{"formula": "amorphous In-Zn-O with In:Zn = 5:1", "case": "In atom (bonded to 5 O; 2.85 Å from the defect) at an O vacancy holding one H (charge -1; as H on metal; the missing O was bonded to 3 In; nearest metals In at 1.7 Å, In at 2.0 Å, In at 2.3 Å, In at 2.9 Å and Zn at 3.4 Å)", "xc": "HSE06 on r2SCAN geometries", "remark": "such values missed their lab check, which had only other elements; a learned potential made the glass; the structure isn't a minimum in HSE06; it may ionize in a larger cell; metals trap two of the electrons, and in HSE06 such forms are almost never as stable as charge +1", "¹¹⁵In NMR quadrupolar coupling parameter C_Q [MHz]": -175}